1. GaIn3Sb4 (No. 5), neutral missing Sb atom (VSb) (site 2 of 2), supercell of 24 atoms: r2SCAN density of states within about 0.4 eV of the Fermi level 0.396 states/eV per atom
2. In4Ag (No. 139), neutral missing Ag atom (VAg), supercell of 25 atoms, under silver-rich conditions: r2SCAN formation energy -0.08 eV
3. Cs2AsBr5 (No. 107), neutral missing Cs atom (VCs), supercell of 32 atoms: r2SCAN mean outward shift of the defect site's first shell of neighbours 0.043 Å, largest shift of a host atom 0.120 Å
4. (0 0 1)-oriented AuSrP surface (No. 198), 6.5 Å thin film: HISS theoretical smallest direct gap 1.055 eV
5. (1 0 0)-oriented MnSr2O3F surface (No. 129), 7.6 Å thin film: r2SCAN+rVV10 (remark: not the ground state; doubtful: it includes the strain energy of another functional's geometry) surface energy 0.92 J/m2
6. TiHfMgO5 (No. 36): LDA (remark: doubtful: it includes the strain energy of another functional's geometry) formation energy -3.46 eV/atom
7. (1 1 1)-oriented TaCs2I6 surface (No. 225), 13.1 Å thin film: PBEsol work function 3.88 eV
8. (11-20)-oriented CrCuS2 surface (No. 160), 6.9 Å thin film: WC magnetic moment 0.75 μB/atom
9. (0001)-oriented A-type Gd2O3 surface, 11.7 Å thin film: PBEsol surface energy 0.86 J/m2
10. (0 1 0)-oriented Fe3Cr5 surface (No. 65), 3.9 Å thin film: PBEsol (remark: doubtful: the cells may be in different spin or electronic states, so their differences needn't come from the stated change) surface energy 3.21 J/m2
11. Ag3NbSe2Te2 (Cmm2), Zn substituting for Ag (site 2 of 2), 1 in 12: PBEsol+DMFT largest lasting moment of a d shell in the paramagnet 0.411 μB, largest instantaneous moment of a d shell 1.740 μB
12. sinoite (Si2N2O), substitutional In on the Si site (InSi), substituted fraction x = 1/16: WC (remark: doubtful: it includes the strain energy of another functional's geometry) substitution energy 6.12 eV
13. Si2CGe (Cm), (010) surface, 8.3 Å film: r2SCAN surface energy 1.20 J/m2
14. Hf3Ru4Ge (Pmmm), As substituting for Ge, 1 in 4: TM density of states within about 0.4 eV of the Fermi level 0.295 states/eV per atom
15. ScSeS (No. 2), neutral missing S atom (VS), 36-atom supercell, referenced to the pure elements: r2SCAN+D3(BJ) (remark: doubtful: it includes the strain energy of another functional's geometry) formation energy 2.89 eV
16. (1 1 0)-oriented Mo8Ta surface (No. 139), 13.3 Å thin film: r2SCAN work function 4.53 eV
17. (0 1 0)-oriented Pt3Si surface (No. 12), 11.7 Å thin film: vdW-DF2 density of states within about 0.2 eV of the Fermi level 0.501 states/eV per atom
18. (0 1 0)-oriented PtLa2Si2 surface (No. 12), 6.4 Å thin film: HSE03 work function 3.41 eV
19. Pt2GeSi2 (P-1), neutral Si vacancy (4-fold site), 30-atom cell: r2SCAN density of states within about 0.4 eV of the Fermi level 0.311 states/eV per atom
20. (1 0 0)-oriented Ni2Co5Fe surface (No. 139), 5.2 Å thin film: r2SCAN surface energy 2.44 J/m2
21. CaRhSiN (P4/nmm), (100) surface, 5.8 Å film: HISS+SOC density of states within about 0.2 eV of the Fermi level 0.228 states/eV per atom
22. (1 0 0)-oriented Rh2CaSi2 surface (No. 139), 4.0 Å thin film: HSE06 theoretical band gap 0.00 eV
23. NiPt4Co3 (No. 139): PBEsol volume 12.9 Å³/atom
24. CdPd5P (No. 123), substitutional Se on the P site (SeP), substituted fraction x = 1/4: PBEsol+DMFT largest lasting moment of a d shell in the paramagnet 0.009 μB, largest instantaneous moment of a d shell 0.680 μB